DFT results

orthorhombic barium zirconium selenide (BaZrSe3) (Pnma) / r2SCAN+rVV10 / shear modulus G: 31 GPa / Young's modulus E: 80 GPa
monoclinic gadolinium(II) oxide (GdO) (P2_1/m) / r2SCAN meta-GGA / magnetic moment: 0.00 μB/atom
tetragonal Co2Fe4Li5As6 (P4mm) / r2SCAN meta-GGA / maximum on-site magnetic moment: 2.78 Bohr magnetons / J_s: 0.00 T / Fermi-level spin polarization magnitude: 0.00 % / magnetic energy difference ΔE = E_other − E_FM (lowest-energy other order): -61 meV per magnetic atom
orthorhombic MnScSi2 (Pmmn) / r2SCAN meta-GGA / maximum on-site magnetic moment: 2.34 Bohr magnetons / J_s: 0.00 T / Fermi-level spin polarization magnitude: 0.00 % / magnetic energy difference ΔE = E_other − E_FM (lowest-energy other order): -47 meV per magnetic atom
triclinic WPtCl6 (P-1) / r2SCAN+rVV10 / enthalpy of formation: -0.89 eV atom⁻¹
SrIn2ZrN4 (R3m) / r2SCAN meta-GGA / average volume per atom: 15.1 Å³/atom
CoFeF6 (P-1) / r2SCAN+U / calculated minimum direct energy gap: 2.00 eV
WMnCo2 (Fm-3m) / r2SCAN meta-GGA / average volume per atom: 12.7 Å³/atom
orthorhombic SiOI2 (Pna2_1) / r2SCAN meta-GGA / calculated band-gap energy: 4.07 eV
RhCuZn2 (Fm-3m) / r2SCAN meta-GGA / ρ_calc: 9.56 g cm⁻³ / formation energy with respect to competing phases: 52 meV/atom / energy of cohesion: 3.38 eV atom⁻¹ / electronic density of states at the Fermi level N(E_F): 0.39 per eV per atom
monoclinic NiBaTe3 (P2_1/c) / r2SCAN meta-GGA / enthalpy of formation: -0.95 eV atom⁻¹
triclinic Mo2ZrO5 (P1) / r2SCAN meta-GGA / formation energy with respect to competing phases: 109 meV/atom
tetragonal CuV (P4/mmm) / r2SCAN meta-GGA / ρ_calc: 7.50 g cm⁻³ / formation energy with respect to competing phases: 35 meV/atom / energy of cohesion: 4.25 eV atom⁻¹ / electronic density of states at the Fermi level N(E_F): 0.73 per eV per atom
monoclinic RuMn3TiP4 (C2/m) / r2SCAN+rVV10 / magnetic moment: 0.02 μB/atom
orthorhombic Zn3Be3P4 (Pmm2) / HSE06 hybrid DFT / calculated band-gap energy: 1.32 eV
orthorhombic ScSbO4 (Cmmm) / r2SCAN meta-GGA / electronic part of the relative permittivity at the r²SCAN level: 4.14